1. gaseous SiF(OEt)⁺, doublet, cation of: ethoxofluorosilicon: ωB97X-D3(BJ) Si-F distance 1.552 Å, Si-O distance 1.557 Å, F-Si-O angle 118 degrees
2. Br in place of one Si atom in the top plane of the Si-terminated tetragonal MoSi2(112) surface, Br relaxes off the site: rev-vdW-DF2 (remark: this method missed its lab check on pure metals; metastable, as the impurity lies lower away from the site) substitution energy (Br taken from gaseous HBr minus ½ H2, Si returned to solid Si) -0.52 eV, segregation energy (from the like site 4.4 Å deep, negative if this site is favored) -4.01 eV
3. OH-terminated a-MoO₃ (4.1 OH/nm²) as a model for molybdenum native oxide, tetrakis(dimethylamido)hafnium adsorbed on a full inhibitor layer of ethanol (bound by EtOH + OH* → C2H5O* + H2O; 3.4 per nm²), less one molecule per cell,, 1.46 nm² cell: transition-state theory on HSE06-D3(BJ)//r2SCAN+rVV10 (remark: not checked against measurements; a structure isn't fully relaxed; one patch of a glass that a learned potential made; with estimated vibrations) Arrhenius activation energy of molecular desorption (250 °C) 2.13 eV, log10 of the rate constant of molecular desorption in s⁻¹ (150 °C) -5.0, log10 of the rate constant of molecular desorption in s⁻¹ (250 °C) -0.1, log10 of the rate constant of molecular desorption in s⁻¹ (350 °C) 3.1
4. Zr₂Al (space group I4/mcm): r2SCAN + SOC (remark: not checked against measurements) squared Drude plasma energy (along a) 11.4 eV², squared Drude plasma energy (along c) 19.7 eV²
5. amorphous In-Ga-Zn oxide (In:Ga:Zn = 3:1:1), O atom (bonded to 3 In at 2.05 to 2.11 Å), defect-free, quenched sample 1: r²SCAN (remark: such values missed their lab check; a learned potential made the glass) quadrupole coupling C_Q of ¹⁷O 6.08 MHz, field-gradient asymmetry η 0.12
6. clean Mo(110) surface, reaction MoO2Cl2 → MoO2Cl* + Cl* at a full inhibitor layer of methanethiol (bound by MeSH → CH3S* + ½ H2; 7.8 per nm²), 1.54 nm² cell: r2SCAN+rVV10 (remark: not checked against measurements; an inhibitor lifts off the surface, over an unknown barrier; an unconfirmed saddle; includes a rearrangement of the surface; the adsorbed precursor is ionized, so this holds only at about one per cell; the inhibitors move aside, over an unknown barrier) activation barrier (from the adsorbed state) 0.96 eV
7. reaction Rh(acac)(cod)(g) → Rh(s) + CH2CO(g) + 5 C2H2(g) + CO(g) + 7/2 H2(g), acac: acetylacetonate, cod: 1,5-cyclooctadiene: optB88-vdW//rev-vdW-DF2 (remark: this method missed its lab check, putting depositions too far uphill) electronic reaction energy 15.23 eV, reaction free energy with each gas at 1 bar (200 °C) 6.66 eV, reaction free energy with each gas at 1 bar (300 °C) 5.16 eV, reaction free energy with each gas at 1 bar (400 °C) 3.66 eV
8. gas-phase dissociative ionization e⁻ + ZnEt2(NH3) → ZnEt2 + NH3⁺ + 2 e⁻: PBE0-D3(BJ)//ωB97X-D3(BJ) (remark: not checked against measurements) thermochemical threshold energy at 0 K 10.33 eV
9. HfO2 (space group Pca21), Si on Hf's site next to a vacancy of Hf, in the lowest form on its migration path: HSE (remark: a rival form or path lies close; not checked against measurements) lowest principal value of the elastic dipole (positive if it expands the crystal) (charge -4, Fermi level at the valence band top) 12.1 eV, middle principal value of the elastic dipole (positive if it expands the crystal) (charge -4, Fermi level at the valence band top) 18.0 eV, highest principal value of the elastic dipole (positive if it expands the crystal) (charge -4, Fermi level at the valence band top) 24.8 eV
10. gas-phase protolysis WOCl4 + (CH3)3CNH2 → WO((CH3)3CNH)Cl3 + HCl: transition-state theory with Eckart tunneling on PW6B95-D3(BJ)//ωB97X-D3(BJ) (remark: the same calculation in ωB97M-V missed its lab check on rates) log10 of the rate constant in cm³ molecule⁻¹ s⁻¹ (100 °C, high-pressure limit) -19.2, log10 of the rate constant in cm³ molecule⁻¹ s⁻¹ (200 °C, high-pressure limit) -18.4, log10 of the rate constant in cm³ molecule⁻¹ s⁻¹ (300 °C, high-pressure limit) -17.9, log10 of the rate constant in cm³ molecule⁻¹ s⁻¹ (400 °C, high-pressure limit) -17.4
11. aqueous conversion of [TaO(C2H4NO2)(OH)3]⁻ (distorted octahedral, singlet, ligand bound by 1 amine N and 1 carboxyl O) to [Ta(C2H4NO2)(OH)5]⁻ (pentagonal bipyramidal, singlet, ligand bound by 1 amine N and 1 carboxyl O), balanced by liquid water; ligand, in any protonation state: glycinate: LC-ωPBE-D3(BJ)/SMD//B3LYP-D4 with no outer waters (remark: not checked against measurements) standard Gibbs energy change at 25 °C 23.8 kJ/mol
12. amorphous In-Ga-Zn-O (In:Ga:Zn = 2:2:1), O atom (bonded to 2 In and 1 Ga; 3.64 Å from the defect) at interstitial H (charge -1; as a hydroxyl; nearest metals In at 2.6 Å, In at 2.8 Å, In at 2.9 Å, Ga at 3.0 Å and In at 3.1 Å): LAK on r2SCAN geometries (remark: such values missed their lab check; a learned potential made the glass; the structure isn't a minimum in HSE06; metals trap two of the electrons, and in HSE06 such forms are almost never as stable as charge +1; includes a lasting rearrangement of the glass) quadrupole coupling C_Q of ¹⁷O 4.39 MHz